DFT results

## rhombohedral BaMg₂O₈P₂ (R3̄)
r²SCAN results
orientationally averaged effective hole mass (harmonic average): 2.219 m0

## rhombohedral Al₄As₄CdS (R3m)
MVS results
orientationally averaged effective hole mass (harmonic average): 0.410 m0

## monoclinic Al₄As₂InSb₃ (Cm)
r²SCAN+rVV10 results
orientationally averaged effective hole mass (harmonic average): 0.204 m0

## In2SSe2 (C2/m)
r²SCAN results
remark: doubtful
orientationally averaged effective hole mass (harmonic average): 0.671 m0

## trigonal Al₂AsBP₂ (P3m1)
GGA-PBEsol results
orientationally averaged effective hole mass (harmonic average): 0.280 m0
Hill-averaged shear modulus GH: 54.73 GPa
VRH Young's modulus: 137.6 GPa
stiffness matrix element C11: 167.7 GPa
stiffness matrix element C12: 50.74 GPa

## tetragonal AgAlTe₂ (silver aluminium telluride) (P4̄m2)
GGA-PBEsol results
orientationally averaged effective hole mass (harmonic average): 0.194 m0
Hill-averaged shear modulus GH: 16.27 GPa
VRH Young's modulus: 44.10 GPa
stiffness matrix element C11: 77.34 GPa
stiffness matrix element C12: 29.43 GPa

## monoclinic Se₃TeZn₄ (Cm)
GGA-PBEsol results
orientationally averaged effective hole mass (harmonic average): 0.238 m0
Hill-averaged shear modulus GH: 26.53 GPa
VRH Young's modulus: 69.34 GPa
highest Γ-point phonon frequency of the simulation cell: 215.4 1/cm
polycrystalline Poisson's ratio ν (Hill average): 0.307
longitudinal sound velocity vl (polycrystalline): 4.169 km s⁻¹

## rhombohedral AgCdCl₆NaPb (R3)
PBEsol+D3(BJ) results
remark: doubtful
orientationally averaged effective hole mass (harmonic average): 4.680 m0

## AuSeCl (P-1)
optPBE-vdW results
remark: doubtful
orientationally averaged effective hole mass (harmonic average): 1.683 m0

## CsAgCdSe2 (Cmme)
r²SCAN results
orientationally averaged effective hole mass (harmonic average): 0.853 m0
highest Γ-point phonon frequency of the simulation cell: 238.0 1/cm

## monoclinic BCs₃OS₂ (Pm)
r²SCAN results
remark: doubtful
orientationally averaged effective hole mass (harmonic average): 5.010 m0

## tetragonal AlInSe₄Zn (I4̄)
r²SCAN+rVV10 results
orientationally averaged effective hole mass (harmonic average): 0.370 m0

## monoclinic Cd₂HgMg₂SeTe₄ (Cm)
DFT-LDA results
orientationally averaged effective hole mass (harmonic average): 0.184 m0

## orthorhombic AlF₅KRb (Pmmm)
r²SCAN results
remark: doubtful
orientationally averaged effective hole mass (harmonic average): 4.824 m0

## monoclinic BeMg₃SSeTe₂ (Cm)
GGA-PBEsol results
orientationally averaged effective hole mass (harmonic average): 0.568 m0
highest Γ-point phonon frequency of the simulation cell: 447.5 1/cm

## trigonal F₆Li₂Te (P3̄1m)
TASK results
orientationally averaged effective hole mass (harmonic average): 1.660 m0

## monoclinic BaSiTe₃ (C2/m)
DFT-LDA results
remark: doubtful
orientationally averaged effective hole mass (harmonic average): 0.735 m0

## orthorhombic Cd₂GaNaS₂Se₂ (Fmm2)
r²SCAN results
orientationally averaged effective hole mass (harmonic average): 0.448 m0
highest Γ-point phonon frequency of the simulation cell: 339.6 1/cm
formation energy referenced to the I4̄2m phases of NaCd₂GaS₄ and NaCd₂GaSe₄: 3.893 meV per atom

## orthorhombic BrCl₃Mg₂ (Pmm2)
HSE06+D3(BJ) results
remark: doubtful
orientationally averaged effective hole mass (harmonic average): 1.721 m0

## tetragonal BrCl₅Cs₂Po (I4mm)
DFT-LDA results
orientationally averaged effective hole mass (harmonic average): 2.099 m0

## trigonal BaCa₂O₂Se₂Sr (P3m1)
GGA-PBEsol results
orientationally averaged effective hole mass (harmonic average): 1.254 m0
Hill-averaged shear modulus GH: 19.62 GPa
VRH Young's modulus: 52.01 GPa
stiffness matrix element C11: 71.32 GPa
stiffness matrix element C12: 36.54 GPa

## orthorhombic Hg₂PbS₃TeZn (Pmm2)
GGA-PBEsol results
orientationally averaged effective hole mass (harmonic average): 0.445 m0
highest Γ-point phonon frequency of the simulation cell: 302.6 1/cm
formation energy referenced to the Pmm2 phases of PbHg₂ZnTe₄ and PbHg₂ZnS₄: -3.277 meV per atom

## monoclinic AgBi₂CuS₂Te₂ (C2)
r²SCAN+D4 results
orientationally averaged effective hole mass (harmonic average): 0.625 m0

## trigonal Mg₂S₃Sn (P3̄m1)
DFT-LDA results
orientationally averaged effective hole mass (harmonic average): 0.430 m0
Hill-averaged shear modulus GH: 42.11 GPa
VRH Young's modulus: 106.8 GPa
stiffness matrix element C11: 123.5 GPa
stiffness matrix element C12: 45.77 GPa

## monoclinic BiS₆SbY₂ (Pm)
DFT-LDA results
remark: doubtful
orientationally averaged effective hole mass (harmonic average): 0.796 m0

## rhombohedral As₂Ga₆InP₅ (R3m)
DFT-LDA results
remark: doubtful: the gap is so narrow that the bands may be inverted
orientationally averaged effective hole mass (harmonic average): 0.172 m0

## hexagonal Cs₂NaP (P6₃/mmc)
GGA-PBEsol results
orientationally averaged effective hole mass (harmonic average): 2.255 m0
Hill-averaged shear modulus GH: 5.85 GPa
VRH Young's modulus: 14.34 GPa
stiffness matrix element C11: 29.21 GPa
stiffness matrix element C12: 10.48 GPa
stiffness matrix element C13: 8.23 GPa

## rhombohedral Br₆KNaPbSn (R3)
r²SCAN results
orientationally averaged effective hole mass (harmonic average): 0.508 m0
highest Γ-point phonon frequency of the simulation cell: 150.8 1/cm
formation energy referenced to the R3 phases of KNaPb₂Br₆ and KNaSn₂Br₆: 3.274 meV per atom

## cubic HfPbPd (F4̄3m)
OFR2 results
orientationally averaged effective hole mass (harmonic average): 0.405 m0

## tetragonal AgIn₂LiS₄ (I4̄)
r²SCAN+D3(BJ)-ATM results
orientationally averaged effective hole mass (harmonic average): 0.560 m0

## cubic AuCaPSr (F4̄3m)
r²SCAN results
orientationally averaged effective hole mass (harmonic average): 0.160 m0

## trigonal PbSe₃TeZn₃ (P3m1)
r²SCAN+rVV10 results
orientationally averaged effective hole mass (harmonic average): 0.363 m0